DFT results

Within HSE06 hybrid DFT, PdTiF6 in R-3 is found to have a calculated energy gap of 4.09 eV. LiScTe2 in R-3m was studied in G0W0 with spin-orbit coupling, where its calculated energy gap equals 1.37 eV. Within HSE06 hybrid DFT, Ti3NbVO11 in P21/m is found to have a calculated energy gap of 2.30 eV. Within r2SCAN meta-GGA, Ga$_{2}$ZnCaBaGeO$_{8}$ in Pc is found to have a calculated energy gap of 3.53 eV. Ba4P2S in Cc was studied in HSE06 hybrid DFT, where its calculated energy gap equals 1.84 eV. Within r2SCAN meta-GGA, Al$_{2}$Cu$_{2}$Ca$_{3}$O$_{5}$S$_{2}$ in I4/mmm is found to have a calculated energy gap of 2.37 eV. Within r2SCAN meta-GGA, Tl$_{2}$Zr$_{2}$N in P$\bar{3}$m1 is found to have a calculated energy gap of 0.00 eV. Within HSE06 hybrid DFT, Cd4AlCrO(BF4)4F11 in P1 is found to have a calculated energy gap of 2.52 eV. PtLu$_{2}$Ge in P2$_{1}$/m was studied in r2SCAN meta-GGA, where its calculated energy gap equals 0.00 eV. LuNaI$_{4}$ in P2/c was studied in HSE06 hybrid DFT, where its calculated energy gap equals 4.24 eV. Zr$_{22}$CsSi$_{16}$Te$_{4}$ in Cmmm was studied in r2SCAN meta-GGA, where its calculated energy gap equals 0.00 eV. Within DFT (PBEsol), Pr$_{3}$Si$_{2}$B$_{15}$ in Pmma (remark: 4f levels left out) is found to have a calculated energy gap of 0.00 eV.